Within DFT-HSE06, a 3-fold coordinated fluorine atom in a 2 nm HfO2 dielectric (1.205 nm SiO2 underlayer, +0.4 V dipole) is found to have a binding energy of 0.000 eV.